{"compound": "BaCuZnIn", "space_group": "R3m", "method": "GGA-PBEsol", "density of states within about 0.2 eV of the Fermi energy [states/eV per atom]": 0.632, "mean Fermi velocity ⟨vF⟩ [10⁵ m/s]": 4.282, "polycrystalline shear modulus in the Voigt-Reuss-Hill approximation [GPa]": 18.36, "Young's modulus (Voigt–Reuss–Hill average) [GPa]": 48.49, "elastic stiffness c11 [GPa]": 93.30, "elastic stiffness c12 [GPa]": 49.36}
{"compound": "monoclinic Ba2SrPbSe4", "space_group": "P2/m, No. 10", "system": "(001) biaxial strain, ε = +1.5%", "method": "DFT-LDA", "mean atomic volume [Å3/atom]": 31.8}
{"compound": "LaAg4Zn", "space_group": "Cmmm", "method": "LDA (VWN)", "density of states within about 0.2 eV of the Fermi energy [states/eV per atom]": 0.613}
{"compound": "hexagonal K4Na2AsP", "space_group": "P-6m2, No. 187", "method": "r²SCAN", "remark": "without LO-TO splitting", "maximum zone-center phonon frequency (no LO-TO splitting) [1/cm]": 173}